{"formula": "interstitial O in the subsurface of Si/Ti-terminated TiSi(210)", "case": "axes b < c < a, 1.0 O atoms/nm², most stable site 2.15 to 4.3 Å deep", "xc": "rev-vdW-DF2", "maximum host-atom displacement [angstrom]": 0.22, "elastic energy of the host crystal [eV]": 0.72}
{"formula": "atomic Cl on the Si/Ti-terminated C54-TiSi2(131) surface", "case": "axes a < b < c, 1.4 Cl atoms/nm², most stable site", "xc": "rev-vdW-DF2", "maximum host-atom displacement [angstrom]": 0.17, "elastic energy of the host crystal [eV]": 0.12}
{"formula": "C occupying an interstitial site under the Si-terminated (011) surface of MnP-structure RhSi", "case": "axes b < a < c, 1.3 C atoms/nm², most stable site 2.15 to 4.3 Å deep", "xc": "rev-vdW-DF2", "remark": "a whole plane shifted sideways, so it may depend on the slab's size", "maximum host-atom displacement [angstrom]": 0.63, "elastic energy of the host crystal [eV]": 1.38}
{"formula": "atomic N adsorbate on the CoSi (100) facet terminated by both Co and Si", "case": "the most weakly bound atom of an adsorbed layer of 10.3 N atoms/nm² (8 per cell), with the others left on the surface, most stable site", "xc": "rev-vdW-DF2", "remark": "metastable, as a structure with another adatom moved lies over 1 eV lower", "max. host atom displacement (combined effect of all N in the cell) [angstrom]": 1.19, "lattice distortion energy of the host per cell, induced by all N atoms together [eV]": 6.77}